{"compound": "orthorhombic ordered WMo2Al0.5Ga0.5", "space_group": "No. 47", "method": "r2SCAN", "atomic volume [A^3/atom]": 15.2}
{"compound": "tetragonal Cs2PdH4", "space_group": "No. 136", "system": "(100) surface plane, 15.3 Å thick film", "method": "PBEsol", "E_surf [J/m²]": 0.17}
{"compound": "orthorhombic ordered Ge1.5Si1.5C", "space_group": "No. 25", "system": "V_Si^{0} defect (site 2 of 3), relative to the pure elements, supercell of 32 atoms", "method": "PBEsol", "energy of formation [eV]": -0.05}
{"compound": "tetragonal MnAu4Zn3", "space_group": "No. 123", "method": "PBEsol+DMFT", "remark": "not the ground state", "maximum dynamically screened moment of a d shell in the paramagnetic state [Bohr magnetons]": 3.824, "max. d-shell μ_inst [Bohr magnetons]": 3.909}
{"compound": "monoclinic NaCdSbS3", "space_group": "No. 15", "system": "(110) surface plane, 8.5 Å thick film", "method": "r2SCAN", "calculated direct band gap [eV]": 0.805}
{"compound": "tetragonal BeCd3S4", "space_group": "No. 121", "method": "HSE06", "atomic volume [A^3/atom]": 22.1}
{"compound": "rhombohedral Mg2Fe3Sn", "space_group": "No. 166", "system": "Pb_Mg defect, on 1 of 8 sublattice sites", "method": "PBEsol+DMFT", "maximum dynamically screened moment of a d shell in the paramagnetic state [Bohr magnetons]": 1.820, "max. d-shell μ_inst [Bohr magnetons]": 2.314}
{"compound": "monoclinic ordered In0.5Ga1.5SbBi", "space_group": "No. 5", "method": "LDA", "remark": "doubtful: it includes the strain energy of another functional's geometry", "formation energy referenced to the I-42d phases of In2SbBi and Ga2SbBi [meV per atom]": 5.906}
{"compound": "Sr4PbSe5", "space_group": "I4/m", "method": "r2SCAN", "ΔEf [eV per atom]": -2.04}
{"compound": "pseudo-hollandite TlCr5S8", "system": "V_S^{0} defect (site 3 of 4), supercell of 28 atoms", "method": "HSE06", "remark": "not the ground state", "calculated largest energy gap near the Fermi level [eV]": 0.443, "calculated ε(lowest unoccupied) − ε(highest occupied) [eV]": 0.374, "total magnetic moment per cell [Bohr magnetons]": 32, "maximum site-projected spin moment [Bohr magnetons]": 3.381}
{"compound": "trigonal HfPt2O6", "space_group": "No. 162", "system": "(10-10) surface plane, 13.5 Å thick film", "method": "vdW-DF3-opt2", "E_vac − EF [eV]": 6.04}
{"compound": "hexagonal Y3Rh2PdIn3", "space_group": "No. 189", "system": "(10-10) surface plane, 19.4 Å thick film", "method": "rev-vdW-DF2", "density of states within about 0.2 eV of the Fermi energy [states/eV per atom]": 0.699}
{"compound": "tetragonal Pd9Au2Zn", "space_group": "No. 123", "system": "Cu_Pd defect (site 1 of 4), on 1 of 18 sublattice sites", "method": "r2SCAN", "density of states within about 0.4 eV of the Fermi energy [states/eV per atom]": 0.928}
{"compound": "CaGa2Al", "space_group": "Pnma", "method": "LDA", "density of states within about 0.4 eV of the Fermi energy [states/eV per atom]": 0.306}
{"compound": "MgZn3In4As4Se4", "space_group": "R3m", "method": "HSE06", "formation energy referenced to the R3m phases of ZnInAsSe and MgInAsSe [meV per atom]": 2.256}
{"compound": "In4Hf2SnO12", "space_group": "P1", "method": "PBEsol", "atomic volume [A^3/atom]": 12.2}